Calculated properties

## InGaZnO4 (amorphous, 6.9 surface OH per nm²), surface In atom (bonded to 5 O; 3.8 Å below the adsorbate-free surface's top heavy atom) beside the adsorbed product of the step O-H* + O-AlCl2* → (O)2AlCl* + HCl (earlier: AlCl3 monomer binds at O-H and loses Cl as HCl), coverage 0.86 per nm²
HSE06 ΔSCF on r²SCAN+rVV10 geometries results
remark: its lab check passed, but had no case like this; one small patch, and a learned potential made the glass; the surface is metastable, as it has a lower form; the product may have lower forms
In 3d5/2 binding energy shift relative to the substrate peak: 0.22 eV